{"compound": "Co3Ni4Al4", "space_group": "P3m1", "method": "PBEsol", "formation energy from the elements [eV per atom]": -0.34}
{"compound": "Sn8NiPd", "space_group": "C222", "method": "TPSS", "remark": "doubtful: it includes the strain energy of another functional's geometry", "formation energy from the elements [eV per atom]": -0.23}